DFT results

With rev-vdW-DF2, we obtain for the band of the torsion of OH bonded to Hf (the lower in wavenumber of 2 such; one mode per cell) at the reacting site after the step O-H* + HfI4 → O-HfI3* + HI on hydroxylated monoclinic HfO2(-111), with 2.3 terminal OH and 2.3 bridging OH per nm² (1.3 nm² cell) (remark: such values missed their lab check in r2SCAN+rVV10; the product may have lower forms; less sure, as it couples to atoms that were held) a harmonic wavenumber of 460 cm-1.

Calculations on an O atom (bonded to 1 In, 1 Ga and 1 Zn; 3.88 Å from the defect) at interstitial H (charge +1; as a hydroxyl; nearest metals Zn at 2.3 Å, Zn at 2.3 Å, Zn at 2.7 Å, Zn at 2.7 Å and Ga at 2.8 Å) in amorphous oxide with a metal composition of In:Ga:Zn = 2:1:3 with LAK on r2SCAN geometries (remark: such values missed their lab check; a learned potential made the glass; the sign means little, as η is near 1) yield a ¹⁷O quadrupolar coupling constant C_Q of 3.73 MHz.

With harmonic transition-state theory on RPBE//rev-vdW-DF2, we obtain for bond scission in (CH3)3CNH2* to give CH3C(CH3)CH3* and NH2* on a β-Mo2N(001) slab terminated by Mo and N atoms a log10 of the rate constant of the forward reaction in s⁻¹ at 200 °C of -0.7, a log10 of the rate constant of the forward reaction in s⁻¹ at 300 °C of 1.7, a log10 of the rate constant of the forward reaction in s⁻¹ at 400 °C of 3.4, a log10 of the backward rate constant in site⁻¹ s⁻¹ at 300 °C and unit coverages of 1.4 and a common logarithm of the reaction probability per molecule striking the surface from the gas at 300 °C of -12.1.

With rev-vdW-DF2 on r2SCAN+rVV10 geometries, we obtain for one CO molecule in H-containing amorphous SiOCN (11 at.% H, simulated as Si40O40N18C10H14) (guest in the most stable position of one cell, its centre 2.73 Å from the nearest atom of the empty glass, nearest guest–host pair O–H at 2.47 Å) (remark: not checked against measurements; the glass is a bond-switching model; for the intact gas, which may also react with the glass) an energy of solution from the gas phase (negative if energetically favourable) of -0.34 eV.